First-principles data

Compound & Symmetry & Case & Method & Remark & Result \\
\hline
Ir₄MgCd₂Si & Amm2, no. 38 & - & HSE & - & average DOS within approximately ±0.4 eV of the Fermi level 0.247 states/eV per atom; mixing enthalpy with respect to I4/mmm Ir₄Cd₃Si and I4/mmm Ir₄Mg₃Si -12.62 meV atom⁻¹ \\
Rb₂Po₃ & Cc, no. 9 & neutral vacancy on the Rb sublattice (VRb) (site 2 of 2), 30-site supercell & GGA-PBEsol & - & average outward displacement of the defect's nearest neighbors 0.011 angstrom; largest atomic shift in the host crystal 0.448 angstrom \\
SrPdCuGe2 & I-4m2 & (100) surface, 4.3 Å film & BEEF-vdW & - & average DOS within approximately ±0.2 eV of the Fermi level 0.508 states/eV per atom \\
LaY4Se5 & R-3m & (11-20) surface, 8.1 Å film & r²SCAN & - & electron work function 2.7 eV \\
BaYB₁₂ & Fm-3m, no. 225 & neutral vacancy on the Y sublattice (VY), 56-site supercell & r²SCAN & - & average outward displacement of the defect's nearest neighbors 0.005 angstrom; largest atomic shift in the host crystal 0.013 angstrom \\
Pt₃Ni & - & (100)-oriented film, ≈8 Å thick, Ni → W substitution at the outermost Ni sites & r²SCAN & - & theoretical band-gap energy 0.0 eV \\
Ir₂Pt & I4/mmm, no. 139 & (100) surface plane, thickness t = 8.2 Å & r²SCAN & - & E_surf 2.7 J/m² \\
Pd₂Sn₄Sb & R-3m, no. 166 & - & HSE & - & average DOS within approximately ±0.4 eV of the Fermi level 0.414 states/eV per atom \\
Ni₃AgIn₂ & P-6m2, no. 187 & - & GGA-PBEsol & - & average DOS within approximately ±0.4 eV of the Fermi level 0.742 states/eV per atom \\
CaAg₂In & P6₃/mmc, no. 194 & (10-10) surface plane, thickness t = 4.1 Å & GGA-PBEsol & - & E_surf 1.0 J/m² \\
Rb₂CdSnCl₆ & R-3, no. 148 & - & DFT-LDA & - & me* 0.38 mₑ \\
Sr₂YCu₃O₆ & - & (101)-oriented film, slab thickness of about 11 Å, indexed in the ordered cell, Cu atoms nearest the surface replaced with Au & HSE12 & doubtful: this k-mesh is coarse for a metal & electron work function 5.3 eV \\
Y₈As₃PS₃ & R-3m, no. 166 & neutral interstitial H atom (Hᵢ), 30-atom supercell, referenced to the pure elements & GGA-PBEsol & - & formation enthalpy -0.6 eV \\
Y₂ScGaN & P4/mmm, no. 123 & - & r²SCAN & - & average DOS within approximately ±0.4 eV of the Fermi level 0.442 states/eV per atom \\
Sc₄IrAl₃ & Pmmm, no. 47 & neutral vacancy on the Al sublattice (VAl) (next to 6 Al and 8 Sc), 32-atom supercell, referenced to the pure elements & r²SCAN & - & formation enthalpy 1.8 eV \\
In4GaP5 & I-4 & (100) surface, 18.3 Å film & optB88-vdW & - & IP 4.6 eV \\
SrSnS₂F & P4/nmm, no. 129 & (100) surface plane, thickness t = 5.8 Å & GGA-PBEsol & - & E_surf 0.6 J/m² \\
Ni₃Au₂Zn₃ & P-4m2, no. 115 & - & r²SCAN & - & average DOS within approximately ±0.4 eV of the Fermi level 0.538 states/eV per atom \\
Al₅As₃Sb₂ & R3m, no. 160 & (11-20) surface plane, thickness t = 6.2 Å & HISS+SOC & doubtful: it includes the strain energy of another functional's geometry & E_surf 0.8 J/m² \\
caesium trifluoromethoxide (CsCOF₃) & P2₁/c, no. 14 & N replacing O (NO), 1 out of 4 & DFT-LDA & - & total spin magnetic moment of the cell 1 μ_B; largest on-site spin moment 0.371 μ_B \\
Al4InAs2Sb3 & Cm & - & r²SCAN & - & me* 0.11 mₑ \\
Mg2ZnGa9 & P4/mmm & Cd substituting for Ga (site 3 of 4), 1 in 18 & HSE & - & average DOS within approximately ±0.4 eV of the Fermi level 0.304 states/eV per atom \\
Y₃AlO & R-3m, no. 166 & - & HSE & - & theoretical band-gap energy 0.0 eV \\
Cs₂Cd₂SPo₂ & C2/m, no. 12 & (010) surface plane, thickness t = 7.1 Å & r²SCAN & - & theoretical Eg^dir 1.780 eV \\